Compound & Space group & System & Method & Remark & Result \\
\hline
SnSi2Ge3 & Imm2 & (010)-oriented surface, H-capped slab of thickness 12.1 Å & GGA-PBE & doubtful: it includes the strain energy of another functional's geometry & surface energy referenced to the bulk and molecular H2 0.249 J/m² \\
In3AlN4 & Cm & - & SevenNet-l3i5 (machine-learned potential) & - & formation energy per atom -0.29 eV per atom \\
Cd2V2O7 & C2/m & - & HSE & - & theoretical energy band gap 3.89 eV \\
ordered Ge0.5Si0.5O2 & Pmn21 & (100)-oriented surface, 4.2 Å thin film & LDA & - & valence band maximum below the vacuum level 7.54 eV \\
ordered In0.25Ga0.75Se0.75S0.25 & P3m1 & - & PBE+D3(BJ) & - & arithmetic mean of the Voigt and Reuss shear moduli 17.96 GPa; Hill-averaged Young's modulus 44.99 GPa; elastic stiffness constant C11 85.84 GPa; elastic stiffness constant C12 23.48 GPa \\
rock-salt ScN & Fm-3m & (001) surface, 18.0 Å film & GGA-PBE & doubtful: it includes the strain energy of another functional's geometry & specific surface energy 1.23 J/m² \\
Si5Ge3Sn2 & Imm2 & - & GGA-PBE & doubtful: so small a gap may close between the k-points & theoretical energy band gap 0.06 eV \\
NaCl-type SrS & - & Cl on the S site, 1 of 16 replaced & GGA-PBE & doubtful & total magnetic moment per cell 0.180 μ_B; largest on-site spin moment 0.005 μ_B \\
NiHI & P63/mmc & (11-20)-oriented surface, 4.4 Å thin film & GGA-PBE & doubtful & electronic density of states near the Fermi level (within about 0.2 eV) 0.348 states/eV per atom \\
LiNbO2 & P63/mmc & neutral vacant Nb site, 32-atom supercell & r²SCAN & doubtful: the moment doesn't fit the electron count, so bands are partly filled on this k-mesh & total magnetic moment per cell 1.114 μ_B; largest on-site spin moment 0.145 μ_B \\
PbSiGe2 & Cm & (010)-oriented surface, 4.2 Å thin film & r²SCAN & - & valence band maximum below the vacuum level 4.81 eV \\
Ti2CO2 & I-4m2 & As substituting for C, 1 in 5 & PBE+D3(BJ) & doubtful: the moment doesn't fit the electron count, so bands are partly filled on this k-mesh & total magnetic moment per cell 0.546 μ_B; largest on-site spin moment 0.048 μ_B \\
TiAsI & P3m1 & - & rev-vdW-DF2 & - & theoretical minimum direct band gap 0.718 eV \\
InMnH3 & R3m & - & LDA & - & electronic density of states near the Fermi level (within about 0.4 eV) 0.384 states/eV per atom; spin polarisation near the Fermi level -26.17 %; largest on-site spin moment 1.012 μ_B \\
In3AlNP3 & Amm2 & neutral In vacancy (next to 2 N and 2 P), 32-atom cell, from the pure elements & GGA-PBE & - & E_form 4.03 eV \\
Ge3Si4 & P1 & neutral vacant Si site (site 2 of 8), 28-atom cell, Si-rich growth conditions & GGA-PBE & - & E_form 2.55 eV \\